Cr₂Y₂CSi₂ (C2/m) | SevenNet-0 (machine-learned potential) | volume: 16.5 Å³ per atom
SnPd₂Se₃ (P-3m1) | PBEsol | energy of formation: -0.39 eV per atom
NiZrGe (P6₃mc) | PET-OMat-S (machine-learned potential) | elastic constant C44: 97.14 GPa | Poisson's ratio (Hill average): 0.255 | longitudinal speed of sound in a polycrystal: 5.694 km/s | transverse speed of sound in a polycrystal: 3.264 km/s | elastic Debye temperature: 427.7 K
AuNi₄Sc (F-43m), neutral V_Sc, 24-atom cell | BEEF-vdW | density of states within about 0.4 eV of the Fermi level: 1.239 states/eV per atom
Nb₂Fe₂O₇ (C2/m) | r2SCAN | shortest distance between two atoms: 1.829 Å
U₂SbAsSe₂ (P2₁/m) | r2SCAN | density of states within about 0.4 eV of the Fermi level: 0.832 states/eV per atom | spin polarisation near the Fermi level: 79.26 % | largest spin moment on one atom: 2.523 μB
AlGaSrSe₄ (P4/nbm) | PET-OMat-S+D3(BJ) (machine-learned potential) | volume: 26.1 Å³ per atom
Co₃Si (P6₃/mmc), Cr_Co, 1 in 18 | HSEsol | spin polarisation near the Fermi level: -11.09 % | net spin moment of the cell: 29.92 μB | largest spin moment on one atom: 2.805 μB
orthorhombic ZnGeN₂, Si_N (site 1 of 2), 1 in 16 | HSE06 | lattice constant a: 5.488 Å | lattice constant b: 6.544 Å | lattice constant c: 5.298 Å | mean distance from the doped site to its 4 nearest neighbours: 2.266 Å | change in volume per atom: 4.597 %
Cu₃TmBa₂O₆ (P4/mmm) | r2SCAN+SOC | calculated band gap: 0.00 eV
GaZn₂CuSr (Imm2), (010) slab, 8.5 Å film | HSE06 | calculated band gap: 0.00 eV
Gd₄Sr₃O₉ (R3), neutral V_Sr (site 1 of 3), 32-atom cell, from the pure elements | r2SCAN | defect formation energy: 8.17 eV